Relaxed structures from a DFT study of a Si vacancy near the interface of Si2N2O on Si(001)

They can include metastable forms and reference structures, such as a clean host or a free molecule. Learned potentials proposed many of the starting structures, and made any amorphous part.

A periodic cell (H16N100O50Si321), relaxed in HSE06:
487
Lattice="11.5491 11.5491 0 -11.5491 11.5491 0 -0.0578 0.2343 28.0609" pbc="T T T"
O -4.21 7.523 0.077
O 7.338 7.478 0.138
N -0.218 0.264 0.172
N -0.151 11.742 0.153
O -5.502 14.564 0.279
N -8.074 14.98 0.306
N 3.521 14.883 0.369
Si -2.053 3.924 0.717
Si 6.547 11.495 0.675
Si -5.672 7.685 0.83
Si -4.801 11.517 0.763
Si -1.997 15.452 0.819
Si 5.861 7.59 0.878
Si 1.35 7.79 0.915
Si -10.167 11.933 0.902
Si 1.436 11.877 0.897
Si 5.112 15.259 0.937
Si 1.36 19.323 0.909
Si -1.078 7.823 1.012
Si -1.751 11.661 0.977
Si 9.708 11.67 0.983
Si -1.071 19.36 1.023
Si 2.032 4.093 1.099
Si 2.099 15.578 1.144
Si -6.679 15.013 1.319
Si -9.65 9.838 2.018
Si -1.926 5.879 2.087
Si 5.957 9.633 2.095
Si -5.568 9.679 2.123
Si 1.913 9.815 2.054
Si 5.819 13.366 2.123
Si -1.918 17.428 2.124
Si -2.032 2.082 2.25
Si 5.581 5.654 2.205
Si 5.584 17.3 2.173
Si -1.775 9.692 2.264
Si -1.979 13.579 2.283
Si -1.786 21.243 2.254
Si 1.64 2.173 2.394
Si 1.914 6.019 2.374
Si 1.691 13.641 2.409
Si 1.922 17.541 2.368
Si -4.065 13.283 3.244
Si -7.644 9.837 3.35
Si -7.706 13.789 3.309
Si -3.91 5.813 3.44
Si 3.91 9.79 3.386
Si 3.816 13.493 3.49
Si -3.917 17.319 3.453
Si -0.08 5.797 3.605
Si -3.742 9.595 3.586
Si 7.787 9.602 3.561
Si 0.108 9.759 3.626
Si 7.627 13.538 3.599
Si -0.064 17.338 3.618
Si 0.105 21.318 3.608
Si -0.204 2.084 3.736
Si 3.824 5.994 3.696
Si 3.831 17.524 3.682
Si -0.154 13.588 3.758
Si -7.627 11.791 4.702
Si -3.957 15.295 4.697
Si -3.89 3.941 4.895
Si 3.776 3.98 4.903
Si -3.861 7.685 4.913
Si -0.013 7.78 4.924
Si 3.872 7.946 4.923
Si -7.674 7.957 4.895
Si -3.824 11.586 4.857
Si 3.843 11.624 4.89
Si 7.71 11.572 4.904
Si 3.83 15.467 4.861
Si -3.865 19.23 4.906
Si -0.005 19.336 4.914
Si -0.012 0.111 4.987
Si -0.01 11.63 5.025
Si -0.091 3.975 5.058
Si -0.081 15.498 5.051
Si -9.546 11.714 6.187
Si -5.773 11.652 6.185
Si -2.085 15.425 6.232
Si -5.8 15.478 6.184
Si 5.735 15.503 6.247
Si 1.894 3.942 6.296
Si -2.023 3.952 6.34
Si -5.78 7.822 6.287
Si -1.944 7.756 6.298
Si 1.927 7.809 6.276
Si 5.777 7.813 6.297
Si -1.963 11.603 6.31
Si 1.945 11.636 6.305
Si 5.772 11.621 6.254
Si 9.6 11.604 6.317
Si 1.925 15.466 6.266
Si -1.943 19.299 6.283
Si 1.937 19.371 6.257
Si 1.928 2.022 7.634
Si 5.752 5.831 7.6
Si 1.928 5.862 7.629
Si -9.613 9.773 7.584
Si -5.792 9.765 7.618
Si -1.971 13.546 7.641
Si -5.787 13.574 7.577
Si 1.929 13.567 7.649
Si 5.764 13.572 7.606
Si -1.994 17.347 7.617
Si 1.94 17.402 7.597
Si 5.73 17.41 7.63
Si -1.967 5.853 7.695
Si -1.975 9.69 7.67
Si 1.904 9.717 7.662
Si 5.771 9.734 7.661
Si 9.586 9.684 7.666
Si 9.582 13.551 7.657
Si -0.014 17.342 8.932
Si -0.014 2.008 8.981
Si 0.002 5.819 8.992
Si 3.838 5.818 8.991
Si -3.907 5.851 9.024
Si -7.714 9.742 8.988
Si -3.901 9.746 9.026
Si -0.024 9.705 9.013
Si 3.838 9.723 9.018
Si 7.67 9.734 9.044
Si -7.695 13.585 8.973
Si -3.895 13.566 8.99
Si -0.022 13.563 8.979
Si 3.851 13.583 8.991
Si 7.66 13.566 9.009
Si -3.896 17.386 9.003
Si 3.818 17.381 9.006
Si 0.009 21.272 8.969
Si -0.015 0.102 10.348
Si -0.001 7.741 10.324
Si -3.913 7.79 10.343
Si 3.836 7.755 10.318
Si 7.653 7.77 10.339
Si -7.711 11.69 10.35
Si 0.005 19.283 10.265
Si 3.822 19.328 10.307
Si -0.003 3.905 10.391
Si -3.893 11.683 10.393
Si -0.02 11.657 10.353
Si 3.839 11.684 10.363
Si 7.663 11.677 10.402
Si -7.728 15.461 10.403
Si -3.887 15.459 10.396
Si -0.007 15.46 10.38
Si 3.818 15.466 10.41
Si 7.661 15.464 10.407
Si -1.945 7.746 11.63
Si -1.923 19.292 11.609
Si -5.836 7.744 11.692
Si 5.729 7.732 11.695
Si 1.923 7.763 11.681
Si -9.636 11.719 11.709
Si -1.939 11.667 11.716
Si 1.911 11.718 11.715
Si 9.618 11.66 11.718
Si -1.937 15.451 11.749
Si 1.909 19.312 11.662
Si -1.936 3.9 11.756
Si 1.898 3.903 11.806
Si -5.824 11.688 11.761
Si 5.73 11.683 11.768
Si -5.813 15.438 11.779
Si 5.733 15.441 11.786
Si 1.891 15.455 11.803
Si -9.65 9.743 12.936
Si -1.927 9.669 12.943
Si 1.91 9.745 12.947
Si -1.922 21.208 12.938
Si -1.976 5.87 13.05
Si -5.859 9.688 12.98
Si 5.699 9.68 12.981
Si -1.967 17.422 13.041
Si 1.922 5.877 13.107
Si -5.8 17.373 13.102
Si 1.92 17.431 13.098
Si 5.742 17.381 13.101
Si -1.892 1.986 13.172
Si -1.896 13.54 13.17
Si -5.831 13.567 13.245
Si 5.721 13.566 13.248
Si -9.66 13.548 13.254
Si 1.887 13.55 13.253
Si 7.67 9.545 14.2
Si -3.887 9.553 14.198
Si -7.785 9.699 14.328
Si 3.777 9.694 14.336
Si 0.001 9.83 14.273
Si 0 21.377 14.274
Si -0.056 5.998 14.383
Si -0.053 17.548 14.38
Si -3.879 5.785 14.455
Si 3.854 5.805 14.5
Si -3.821 13.496 14.518
Si 7.732 13.49 14.521
Si -3.87 17.336 14.453
Si 3.848 17.359 14.498
Si -0.033 2.042 14.686
Si -7.761 13.534 14.702
Si 3.789 13.534 14.7
Si -0.035 13.591 14.683
Si -3.899 11.373 15.589
Si 7.658 11.366 15.593
Si -3.952 7.757 15.721
Si 3.779 7.801 15.723
Si -0.025 8.004 15.664
Si -3.953 19.302 15.728
Si 3.768 19.36 15.718
Si -0.025 19.552 15.667
Si 0 4.194 15.845
Si 0.002 15.744 15.84
Si -3.74 3.897 15.89
Si -7.761 11.436 15.908
Si 3.797 11.437 15.906
Si -0.109 11.494 15.942
Si -3.739 15.449 15.892
Si -0.111 23.042 15.942
Si 3.808 4.005 16.076
Si 3.81 15.554 16.073
Si -2.002 8.231 16.905
Si -5.71 10.688 16.896
Si 5.845 10.681 16.897
Si -2.001 19.774 16.91
Si 1.852 7.862 17.08
Si -5.9 8.172 17.053
Si 5.653 8.166 17.072
Si 1.847 19.417 17.089
Si -2.191 11.122 17.158
Si 9.364 11.116 17.166
Si -5.655 15.22 17.232
Si 5.897 15.207 17.229
Si -1.825 4.435 17.303
Si 1.801 4.638 17.323
Si -9.726 11.097 17.271
Si 1.833 11.097 17.262
Si -1.821 15.978 17.301
Si 1.804 16.187 17.318
N 1.688 6.299 18.025
N 1.916 9.438 17.981
N -2.459 9.597 18.044
O -2.28 12.547 18.006
O 9.287 12.545 18.012
N 1.688 17.847 18.022
N 1.894 20.993 18.002
N 9.099 9.588 18.054
H -1.511 3.363 18.268
N -5.47 13.741 18.263
N 6.089 13.731 18.264
H -1.5 14.903 18.261
O -6.224 7.247 18.412
O 5.338 7.258 18.448
O 1.505 3.489 18.48
Si -1.78 6.595 18.459
O 1.511 15.036 18.472
Si -1.785 18.133 18.459
N -9.613 12.194 18.623
N 1.949 12.195 18.612
N -5.245 16.235 18.634
N 6.311 16.228 18.625
Si -5.398 12.044 18.731
Si 6.159 12.03 18.733
N -3.287 7.168 19.092
N -3.288 18.703 19.103
Si 1.73 2.199 19.425
Si 5.503 5.967 19.444
Si 1.743 13.748 19.418
Si 5.501 17.515 19.417
Si 8.31 8.848 19.487
Si -3.251 8.862 19.476
Si -2.709 13 19.489
Si 8.848 12.993 19.494
Si -4.912 14.803 19.509
Si 6.644 14.799 19.507
N -0.521 7.048 19.636
N -6.682 11.217 19.626
N 4.869 11.193 19.615
N -0.526 18.59 19.63
Si 1.122 6.555 19.679
Si 1.677 9.442 19.687
Si -8.228 11.885 19.722
Si 3.329 11.879 19.716
Si 1.117 18.096 19.674
Si 1.668 20.998 19.712
H -3.643 6.687 19.911
N -4.067 12.033 19.888
N 7.498 12.014 19.883
H -3.633 18.225 19.93
N 4.101 5.121 19.993
O -4.732 9.396 19.954
O 6.832 9.376 19.968
O 0.101 9.649 20.026
N -8.18 13.59 19.978
N 3.381 13.588 19.97
N -3.307 14.562 19.957
N 8.244 14.551 19.971
N 4.111 16.669 19.991
O 0.102 21.186 20.103
N 2.13 7.898 20.341
N 2.115 19.442 20.337
O -1.428 12.718 20.437
O 10.121 12.703 20.451
N -8.994 10.621 20.638
N 2.546 10.609 20.613
Si -0.696 8.404 20.711
Si -7.434 14.958 20.661
Si 4.122 14.954 20.664
Si -0.704 19.917 20.739
N 1.341 5.315 20.786
O -5.296 6.481 20.824
Si -6.034 10.022 20.782
Si 5.521 9.992 20.772
O -5.844 14.661 20.848
O 5.713 14.662 20.845
N 1.344 16.852 20.773
N 0.8 2.489 20.931
N -2.31 8.809 20.931
N 0.813 14.037 20.926
O -5.305 17.977 20.881
N -2.315 20.34 20.949
Si 3 5.466 21.242
Si 3 17.012 21.233
N -6.829 8.603 21.462
N 4.766 8.563 21.484
Si -0.705 2.053 21.593
Si -4.07 11.899 21.604
Si 7.495 11.865 21.598
Si -0.698 13.617 21.574
Si -3.108 14.819 21.666
Si 8.432 14.791 21.686
O -1.508 3.477 21.791
Si 1.335 3.899 21.78
Si 3.103 8.122 21.811
O -1.497 15.044 21.77
Si 1.339 15.446 21.788
Si 3.067 19.664 21.808
N 3.051 3.872 21.874
N 3.057 15.422 21.874
N -5.529 11.144 22.038
N 6.03 11.116 22.006
H -3.859 4.412 22.136
Si -5.647 7.453 22.107
H -3.842 16 22.097
Si 5.917 7.383 22.191
O -0.026 8.188 22.177
O -0.079 19.619 22.209
Si -9.117 10.751 22.316
Si 2.428 10.766 22.286
N -2.845 10.987 22.335
N 8.7 10.951 22.357
N 3.095 6.571 22.514
Si -2.865 9.302 22.469
Si 8.682 9.264 22.5
N -3.505 13.331 22.483
N 8.043 13.296 22.489
N 3.07 18.116 22.506
N -4.376 8.474 22.735
O 3.614 11.713 22.746
N 7.242 8.322 22.826
O 1.085 11.43 22.83
O -10.454 11.456 22.818
O -7.917 11.589 22.927
N -9.048 9.207 22.979
N 2.589 9.243 22.986
N -0.796 1.405 23.213
Si 5.136 11.869 23.23
N -0.789 12.974 23.194
Si -6.387 11.831 23.333
H -5.516 14.058 23.341
N 0.794 4.254 23.431
Si 9.14 12.248 23.411
Si -2.398 12.277 23.388
N -6.382 13.547 23.418
N 5.155 13.582 23.382
H 6.032 14.081 23.424
N 0.785 15.818 23.432
N -6.169 6.394 23.47
N 5.379 6.334 23.599
H -4.744 8.794 23.63
Si -0.455 8.078 23.734
H 6.992 8.47 23.802
Si -0.524 19.537 23.765
Si 0.819 1.087 23.888
O -3.609 6.059 23.864
N -1.027 6.504 23.927
N -1.814 9.137 23.898
Si 0.817 12.641 23.873
N -1.819 20.665 23.932
Si 3.75 5.959 24.011
N -9.34 13.669 23.96
N 2.184 13.698 23.955
Si 3.774 17.524 23.987
N -1.16 17.983 23.978
O -3.778 17.172 24.154
Si -7.674 14.145 24.321
Si 3.856 14.162 24.295
N 3.481 4.302 24.438
Si -0.243 5.106 24.412
N 3.48 15.873 24.445
Si -0.277 16.618 24.433
Si -5.025 5.98 24.617
Si 2.196 9.352 24.641
Si 2.087 20.849 24.628
Si 1.883 3.668 24.653
Si 1.871 15.252 24.688
Si -2.346 5.952 24.821
N 0.865 8.226 24.84
N 5.425 11.364 24.824
N 0.82 19.664 24.842
H -9.993 10.595 24.921
H 1.792 10.696 24.928
N -2.99 11.594 24.893
N 8.541 11.568 24.919
Si -2.412 17.371 24.938
Si -5.164 17.469 24.907
N -1.685 4.364 25.014
N -6.082 11.37 24.964
H 5.291 10.41 25.125
N -1.655 15.839 25.105
O 6.541 16.039 25.246
Si -2.327 10.051 25.264
Si 9.25 10.052 25.298
H -6.407 10.465 25.281
N 3.172 6.779 25.42
O 0.572 12.25 25.428
N 3.205 18.351 25.4
O -10.963 12.298 25.457
O -8.196 9.323 25.724
O 3.446 9.287 25.745
O -5.111 7.14 25.763
O 6.464 7.307 25.758
N 0.641 5.552 25.861
Si 1.481 6.999 25.878
N 0.695 17.02 25.851
Si 1.51 18.484 25.877
N 4.135 13.635 25.961
N -7.404 13.658 25.998
O -5.382 16.238 25.981
O -3.462 9.214 26.086
Si 5.428 12.538 26.066
N 6.873 13.516 26.139
N -4.619 13.561 26.121
O -2.636 6.707 26.231
O 8.176 9.227 26.202
Si -6.08 12.603 26.165
N 1.616 3.26 26.32
O -1.124 10.489 26.273
Si -3.25 12.55 26.345
N 9.797 13.304 26.32
O -2.665 18.217 26.3
O -1.08 22.066 26.271
Si -1.793 3.447 26.444
Si 8.266 12.54 26.373
N -1.717 13.286 26.37
N 1.642 14.763 26.353
Si -0.54 12.014 26.54
Si 10.994 12.059 26.545
Si -1.786 14.967 26.543
Si -3.846 7.733 26.586
Si 6.878 15.18 26.603
Si 3.514 19.524 26.637
Si 3.521 7.939 26.661
Si -3.815 19.306 26.658
Si -4.726 15.075 26.972
Si -8.617 14.032 27.143
Si 0.775 4.445 27.227
Si 2.964 13.982 27.153
Si 0.81 15.942 27.27
N -3.178 3.895 27.366
N 1.956 7.686 27.395
N 1.971 19.196 27.39
O 5.461 11.681 27.46
N -3.156 15.445 27.489
O 5.797 15.781 27.599
N -0.768 3.996 27.691
O 4.682 7.973 27.749
O -6.853 8.097 27.701
H -1.543 8.193 27.662
O -6.024 11.934 27.682
H -1.531 19.716 27.671
O -9.138 12.617 27.806
O 2.464 12.554 27.803
N -0.736 15.53 27.76
N -3.318 11.834 27.99
N 8.148 11.857 28.01

A periodic cell (H16N100O50Si321, charge -1, net moment 1 μB), relaxed in HSE06:
487
Lattice="11.5491 11.5491 0 -11.5491 11.5491 0 -0.0578 0.2343 28.0609" pbc="T T T"
O -4.214 7.499 0.078
O 7.336 7.475 0.139
N -0.223 0.26 0.175
N -0.186 11.766 0.157
O -5.525 14.523 0.25
N -8.069 14.959 0.303
N 3.505 14.876 0.372
Si -2.055 3.923 0.722
Si -4.823 11.482 0.701
Si 6.541 11.478 0.683
Si -5.678 7.644 0.844
Si -2.023 15.43 0.82
Si 5.863 7.558 0.894
Si 1.344 7.785 0.921
Si -10.168 11.93 0.906
Si 1.401 11.886 0.901
Si 5.1 15.235 0.946
Si 1.356 19.322 0.912
Si -1.085 7.827 1.019
Si -1.807 11.667 0.963
Si 9.704 11.666 0.988
Si -1.076 19.352 1.032
Si 2.044 4.076 1.099
Si 2.084 15.575 1.147
Si -6.67 14.966 1.33
Si -9.65 9.835 2.022
Si -1.926 5.881 2.09
Si -5.58 9.644 2.083
Si 5.953 9.614 2.099
Si 1.897 9.821 2.053
Si 5.806 13.346 2.128
Si -1.921 17.417 2.129
Si -5.934 17.16 2.221
Si 5.584 17.268 2.173
Si -2.039 2.081 2.252
Si -1.794 9.704 2.259
Si -2.105 13.578 2.305
Si -1.789 21.241 2.26
Si 1.651 2.164 2.404
Si 1.924 6.01 2.37
Si 1.653 13.647 2.419
Si 1.922 17.541 2.37
Si -7.631 9.825 3.335
Si -4.204 13.481 3.349
Si -7.674 13.783 3.301
Si -3.911 5.831 3.443
Si 3.901 9.791 3.383
Si 3.793 13.494 3.491
Si -3.895 17.325 3.495
Si -0.072 5.801 3.603
Si -3.768 9.65 3.572
Si 7.785 9.612 3.57
Si 0.09 9.771 3.623
Si 7.617 13.549 3.599
Si -0.064 17.339 3.621
Si 0.104 21.321 3.611
Si -0.205 2.087 3.731
Si 3.841 5.986 3.687
Si -0.223 13.598 3.735
Si 3.834 17.523 3.681
Si -7.614 11.785 4.689
Si -3.838 11.671 4.83
Si -3.871 15.357 4.819
Si -3.883 3.956 4.895
Si 3.816 3.977 4.9
Si -3.862 7.728 4.898
Si -0.015 7.789 4.918
Si 3.875 7.942 4.916
Si -7.673 7.961 4.89
Si 3.836 11.626 4.89
Si 7.709 11.586 4.906
Si 3.833 15.469 4.862
Si -3.857 19.246 4.918
Si -0.003 19.339 4.918
Si -0.011 0.117 4.988
Si -0.027 11.649 5.017
Si -0.077 3.977 5.055
Si -0.079 15.498 5.055
Si -9.537 11.716 6.176
Si -5.766 11.667 6.184
Si -5.773 15.509 6.213
Si 5.741 15.511 6.246
Si 1.918 3.942 6.284
Si -2.012 3.961 6.336
Si -5.777 7.835 6.281
Si -1.948 7.772 6.292
Si 1.928 7.813 6.268
Si 5.778 7.822 6.3
Si -1.984 11.623 6.297
Si 1.934 11.644 6.297
Si 5.769 11.63 6.254
Si 9.602 11.616 6.318
Si -2.034 15.492 6.312
Si 1.928 15.467 6.263
Si -1.935 19.315 6.297
Si 1.942 19.373 6.256
Si 1.937 2.025 7.627
Si -5.815 5.873 7.625
Si 1.935 5.864 7.621
Si 5.75 5.85 7.621
Si -9.61 9.78 7.58
Si -5.791 9.778 7.615
Si -5.785 13.587 7.579
Si -1.961 13.56 7.649
Si 1.929 13.571 7.649
Si 5.765 13.581 7.605
Si 1.942 17.407 7.598
Si -1.963 2.014 7.656
Si -1.964 5.866 7.687
Si -1.975 9.711 7.662
Si 1.902 9.723 7.654
Si 5.77 9.744 7.661
Si 9.592 9.699 7.672
Si -1.958 17.394 7.672
Si -0.007 2.017 8.976
Si 0.006 5.827 8.984
Si 3.835 5.834 9.002
Si -3.903 5.859 9.02
Si -0.025 9.714 9.008
Si 3.835 9.732 9.015
Si 7.671 9.742 9.045
Si -7.711 9.75 8.986
Si -3.899 9.754 9.023
Si -7.691 13.594 8.974
Si -3.89 13.575 8.992
Si -0.018 13.568 8.986
Si 3.852 13.59 8.99
Si 7.662 13.574 9.007
Si -3.89 17.404 9.017
Si 0.013 17.371 8.967
Si 3.823 17.389 9.002
Si 0.016 21.284 8.972
Si -0.01 0.113 10.348
Si 0.001 7.748 10.318
Si -7.724 7.787 10.306
Si -3.909 7.798 10.339
Si 3.833 7.77 10.324
Si 7.655 7.784 10.349
Si -7.709 11.698 10.349
Si 0.023 19.307 10.287
Si 0 3.914 10.386
Si -3.89 11.69 10.391
Si -0.014 11.662 10.356
Si 3.84 11.691 10.362
Si 7.665 11.685 10.402
Si -7.729 15.47 10.405
Si -3.884 15.467 10.399
Si -0.001 15.468 10.387
Si 3.82 15.474 10.408
Si 7.663 15.472 10.404
Si -1.941 7.75 11.626
Si -1.918 19.302 11.614
Si -5.832 7.75 11.689
Si 5.728 7.743 11.698
Si 1.92 7.773 11.684
Si -9.631 11.727 11.71
Si -1.936 11.671 11.715
Si 1.915 11.724 11.717
Si 9.621 11.667 11.716
Si 1.922 19.328 11.676
Si -1.933 3.906 11.752
Si 1.898 3.911 11.806
Si -5.821 11.693 11.759
Si 5.731 11.69 11.767
Si -5.812 15.445 11.779
Si 5.735 15.447 11.784
Si -1.934 15.457 11.751
Si 1.896 15.462 11.806
Si -1.924 9.673 12.941
Si -9.643 9.757 12.945
Si -1.92 21.217 12.941
Si -1.974 5.875 13.047
Si -5.856 9.693 12.978
Si 5.699 9.689 12.985
Si 1.912 9.752 12.951
Si -1.965 17.428 13.041
Si 1.923 5.885 13.106
Si -5.8 17.38 13.102
Si 1.924 17.438 13.101
Si 5.744 17.387 13.099
Si -1.891 1.992 13.169
Si -1.893 13.544 13.169
Si -5.83 13.572 13.244
Si 5.722 13.571 13.248
Si -9.659 13.556 13.254
Si 1.891 13.556 13.255
Si -3.884 9.555 14.194
Si 7.67 9.551 14.202
Si -7.778 9.706 14.333
Si 3.777 9.7 14.34
Si 0.003 9.834 14.274
Si 0.001 21.383 14.276
Si -0.056 6.001 14.382
Si -0.052 17.552 14.38
Si -3.877 5.789 14.453
Si 3.854 5.81 14.499
Si -3.819 13.499 14.517
Si 7.734 13.493 14.519
Si -3.869 17.341 14.452
Si 3.852 17.363 14.499
Si -0.032 2.046 14.684
Si -7.76 13.538 14.701
Si 3.791 13.538 14.702
Si -0.033 13.594 14.684
Si -3.897 11.375 15.585
Si 7.656 11.371 15.595
Si -3.95 7.76 15.719
Si 3.78 7.804 15.724
Si -0.021 8.007 15.663
Si -3.953 19.306 15.729
Si 3.769 19.363 15.717
Si -0.026 19.554 15.666
Si 0.001 4.197 15.843
Si 0.002 15.746 15.84
Si -3.74 3.899 15.889
Si -7.759 11.442 15.909
Si 3.797 11.441 15.91
Si -0.107 11.497 15.942
Si -3.74 15.453 15.889
Si -0.112 23.046 15.943
Si 3.808 4.009 16.074
Si 3.812 15.557 16.074
Si -1.998 8.232 16.901
Si -5.708 10.69 16.891
Si 5.844 10.683 16.899
Si -2.002 19.777 16.912
Si 1.854 7.863 17.082
Si -5.898 8.173 17.052
Si 5.653 8.167 17.074
Si 1.846 19.416 17.086
Si -2.188 11.123 17.154
Si 9.362 11.118 17.168
Si -5.657 15.225 17.228
Si 5.896 15.207 17.229
Si -1.824 4.435 17.299
Si 1.802 4.639 17.322
Si -9.727 11.099 17.267
Si 1.833 11.098 17.266
Si -1.822 15.981 17.299
Si 1.803 16.188 17.318
N 1.691 6.299 18.025
N 1.916 9.439 17.985
N -2.454 9.597 18.04
O 9.283 12.547 18.014
O -2.275 12.553 17.997
N 1.685 17.847 18.022
N 1.89 20.993 17.995
N 9.097 9.591 18.056
H -1.514 3.364 18.267
N -5.472 13.744 18.256
N 6.087 13.73 18.266
H -1.5 14.908 18.261
O -6.223 7.246 18.411
O 5.336 7.259 18.45
O 1.504 3.49 18.479
Si -1.778 6.593 18.452
O 1.512 15.035 18.471
Si -1.787 18.133 18.459
N -9.616 12.196 18.618
N 1.946 12.194 18.617
N -5.247 16.237 18.631
N 6.31 16.227 18.626
Si -5.401 12.045 18.722
Si 6.155 12.029 18.737
N -3.286 7.163 19.081
N -3.291 18.704 19.102
Si 1.728 2.2 19.423
Si 5.5 5.966 19.446
Si 1.742 13.749 19.42
Si 5.501 17.515 19.416
Si 8.307 8.849 19.489
Si -3.249 8.857 19.469
Si -2.707 13.004 19.479
Si 8.844 12.992 19.497
Si -4.913 14.803 19.503
Si 6.642 14.798 19.509
N -0.52 7.043 19.631
N -6.688 11.212 19.611
N 4.865 11.191 19.62
N -0.53 18.586 19.633
Si 1.124 6.552 19.679
Si 1.675 9.44 19.691
Si -8.233 11.882 19.717
Si 3.325 11.877 19.723
Si 1.114 18.095 19.674
Si 1.659 20.994 19.704
H -3.643 6.683 19.9
O -4.731 9.392 19.939
N -4.064 12.032 19.872
N 7.493 12.013 19.886
H -3.638 18.226 19.927
N 4.1 5.119 19.994
O 6.829 9.376 19.971
O 0.098 9.643 20.03
N -8.182 13.588 19.974
N 3.38 13.587 19.973
N 8.241 14.549 19.973
N -3.308 14.563 19.951
N 4.11 16.669 19.991
O 0.092 21.181 20.092
N 2.13 7.896 20.343
N 2.11 19.442 20.335
O -1.425 12.721 20.426
O 10.117 12.7 20.452
N -9.008 10.616 20.625
N 2.541 10.607 20.62
Si -0.697 8.395 20.71
Si -7.436 14.954 20.662
Si 4.12 14.954 20.666
Si -0.708 19.916 20.739
N 1.339 5.312 20.786
O -5.293 6.479 20.822
Si -6.034 10.017 20.763
Si 5.517 9.99 20.777
O -5.844 14.659 20.841
O 5.711 14.663 20.846
N 1.342 16.85 20.773
N 0.796 2.487 20.929
N -2.313 8.793 20.926
N 0.813 14.037 20.926
O -5.306 17.976 20.881
N -2.319 20.337 20.952
Si 2.997 5.463 21.243
Si 2.998 17.013 21.232
N -6.828 8.598 21.448
N 4.764 8.56 21.486
Si -0.708 2.05 21.594
Si -4.064 11.89 21.587
Si 7.49 11.863 21.602
Si -0.699 13.615 21.57
Si -3.11 14.812 21.663
Si 8.428 14.789 21.689
O -1.512 3.474 21.791
Si 1.332 3.894 21.782
Si 3.101 8.118 21.816
O -1.501 15.041 21.765
Si 1.338 15.446 21.792
Si 3.069 19.666 21.804
N 3.048 3.868 21.872
N 3.056 15.424 21.875
N -5.526 11.14 22.009
N 6.026 11.115 22.01
H -3.862 4.41 22.137
Si -5.648 7.45 22.105
H -3.846 15.99 22.099
Si 5.914 7.378 22.195
O -0.025 8.173 22.174
O -0.078 19.628 22.209
Si -9.127 10.752 22.302
Si 2.426 10.761 22.294
N -2.837 10.978 22.312
N 8.695 10.948 22.358
N 3.091 6.566 22.516
Si -2.863 9.295 22.464
Si 8.678 9.262 22.504
N -3.503 13.32 22.471
N 8.039 13.294 22.491
N 3.068 18.118 22.504
N -4.377 8.47 22.732
O 3.611 11.713 22.746
N 7.238 8.32 22.828
O -10.466 11.44 22.821
O 1.084 11.422 22.843
O -7.926 11.63 22.845
N -9.029 9.215 22.979
N 2.591 9.239 22.993
N -0.801 1.401 23.212
Si 5.131 11.868 23.237
N -0.789 12.968 23.186
Si -6.399 11.843 23.282
N 0.789 4.248 23.43
Si 9.135 12.245 23.414
Si -2.396 12.263 23.375
N -6.393 13.559 23.39
N 5.15 13.581 23.387
H -5.515 14.057 23.379
H 6.026 14.079 23.439
N 0.782 15.821 23.432
N -6.172 6.391 23.467
N 5.374 6.327 23.598
H -4.74 8.787 23.63
Si -0.456 8.068 23.733
H 6.993 8.46 23.807
Si -0.522 19.542 23.767
Si 0.811 1.078 23.888
O -3.613 6.048 23.861
N -1.031 6.495 23.929
N -1.812 9.128 23.89
Si 0.813 12.639 23.879
N -1.823 20.666 23.934
Si 3.746 5.951 24.015
N -9.351 13.662 23.952
N 2.178 13.699 23.953
Si 3.769 17.522 23.988
N -1.161 17.988 23.974
O -3.78 17.179 24.149
Si -7.683 14.137 24.313
Si 3.848 14.159 24.302
N 3.472 4.294 24.435
Si -0.247 5.098 24.415
N 3.476 15.871 24.444
Si -0.282 16.621 24.434
Si -5.028 5.979 24.618
Si 2.103 20.85 24.631
Si 1.875 3.66 24.656
Si 2.196 9.342 24.651
Si 1.865 15.252 24.691
Si -2.351 5.943 24.821
N 0.865 8.214 24.838
N 5.417 11.362 24.83
N 0.825 19.671 24.837
H -9.961 10.603 24.924
H 1.79 10.686 24.943
N -6.096 11.363 24.893
N -2.989 11.575 24.869
N 8.533 11.567 24.92
Si -2.415 17.375 24.934
Si -5.168 17.457 24.906
N -1.689 4.355 25.014
H 5.284 10.408 25.13
N -1.661 15.843 25.099
H -6.355 10.438 25.21
Si -2.32 10.042 25.26
Si 9.24 10.049 25.301
O 6.533 16.04 25.255
N 3.17 6.77 25.425
O 0.572 12.255 25.434
N 3.197 18.345 25.399
O -10.975 12.286 25.455
O -8.184 9.311 25.727
O -5.111 7.145 25.754
O 6.456 7.292 25.764
O 3.448 9.273 25.754
N 0.642 5.539 25.861
Si 1.479 6.989 25.882
N 0.684 17.023 25.854
Si 1.504 18.486 25.878
N -7.412 13.635 25.979
N 4.121 13.628 25.966
O -5.391 16.216 25.962
O -3.451 9.2 26.082
Si 5.419 12.536 26.075
Si -6.088 12.567 26.122
N -4.63 13.538 26.091
N 6.866 13.513 26.142
O -2.643 6.693 26.231
O 8.159 9.223 26.195
N 1.613 3.246 26.32
O -1.107 10.484 26.252
Si -3.256 12.529 26.319
N -1.729 13.285 26.334
N 9.791 13.299 26.323
O -2.667 18.221 26.295
O -1.092 22.061 26.277
Si -1.798 3.443 26.448
Si 8.258 12.537 26.379
N 1.632 14.767 26.352
Si -0.553 12.019 26.539
Si -1.802 14.961 26.534
Si -3.848 7.726 26.59
Si 10.987 12.053 26.551
Si 6.872 15.177 26.611
Si 3.513 19.512 26.643
Si 3.519 7.923 26.672
Si -3.823 19.301 26.66
Si -4.741 15.044 26.956
Si -8.613 14.016 27.139
Si 0.777 4.432 27.232
Si 2.947 13.978 27.158
Si 0.791 15.938 27.274
N -3.183 3.892 27.369
N 1.95 7.679 27.397
N 1.964 19.197 27.389
O 5.454 11.677 27.466
N -3.175 15.435 27.474
O -6.031 11.816 27.576
O 5.786 15.764 27.607
N -0.772 3.994 27.691
O -6.857 8.054 27.708
H -1.544 8.187 27.666
H -1.538 19.718 27.681
O 4.677 7.943 27.765
O -9.144 12.604 27.801
O 2.436 12.555 27.806
N -0.755 15.517 27.757
N -3.313 11.778 27.919
N 8.142 11.851 28.013
